Compound & Space group & Functional & Calculated VBM–CBM gap [eV] \\
\hline
TeSe2 & P41212 & DFT-HSE06 & 1.19 \\
Li$_2$MgBr$_4$ (lithium magnesium bromide) & No. 65 & DFT-r2SCAN & 5.41 \\